Simulation summary

DFT (r2SCAN) gives a (001)-oriented surface of MgC₂ (space group P4₂/mnm, no. 136) a surface energy per unit area of 0.40 J/m^2.
DFT (r2SCAN) predicts that the (001) surface of ThZr5Ge2O16 (space group P-42m) has a surface energy per unit area of 1.09 J/m^2.
DFT (PBEsol) gives a (101̄2)-oriented surface of HfNb₃C₄ (space group P3̄m1, no. 164) a surface energy per unit area of 2.71 J/m^2.
DFT (r2SCAN) gives a (100)-oriented surface of CdAs (space group Pbca, no. 61) a surface energy per unit area of 0.47 J/m^2.
DFT (r2SCAN) predicts that a (001)-oriented surface of Ni₂Te₃O₈ (space group C2/c, no. 15) has a surface energy per unit area of 0.51 J/m^2.
DFT (r2SCAN) predicts that the (011) surface of TiPdPb (space group Fmm2) (remark: may be polar) has a surface energy per unit area of 1.35 J/m^2.
r2SCAN+rVV10 gives a (21̄1̄7)-oriented surface of Cs₂Au₆Br (space group P3̄, no. 147) a surface energy per unit area of 0.64 J/m^2.
r2SCAN+rVV10 predicts that a (100)-oriented surface of InAl₂BiSb₂ (space group Imm2, no. 44) has a surface energy per unit area of 0.62 J/m^2.
r2SCAN+rVV10 predicts that a (011̄3)-oriented surface of AcMg₂Bi₂ (space group P3̄m1, no. 164) has a surface energy per unit area of 0.55 J/m^2.
DFT (r2SCAN) gives the (201) surface of ZnAl2Te4 (space group P-42c) (remark: perhaps lowered by a distortion) a surface energy per unit area of 0.43 J/m^2.
DFT (r2SCAN) gives a (120)-oriented surface of Cu₂CdBS₃Br (space group Pmn2₁, no. 31) a surface energy per unit area of 0.29 J/m^2.
r2SCAN+rVV10 gives a (001)-oriented surface of VS₃ (space group P2₁/m, no. 11) a surface energy per unit area of 0.18 J/m^2.
r2SCAN+rVV10 gives a (110)-oriented surface of C11b WSi₂ a surface energy per unit area of 2.74 J/m^2.
r2SCAN+rVV10 gives a (100)-oriented surface of TaRhGe (space group F4̄3m, no. 216) (remark: may be polar) a surface energy per unit area of 2.83 J/m^2.
r2SCAN+rVV10 predicts that the (213) surface of KVCl6 (space group I-4) has a surface energy per unit area of 0.15 J/m^2.
r2SCAN+rVV10 predicts that the (10-12) surface of KSrCu2Sb2 (space group P-3m1) has a surface energy per unit area of 0.72 J/m^2.